First-principles data

the scandium bismuth aluminum oxide ScBiAl2O6 in P4/mmm, #123 was studied in MACE-MPA-0 (machine-learned potential), where its volume equals 10.4 Å³/atom.
W3MoSe8 in Imm2 (-1% biaxial strain in the (010) plane) was studied in PBE+D3(BJ), where its volume equals 19.5 Å³/atom.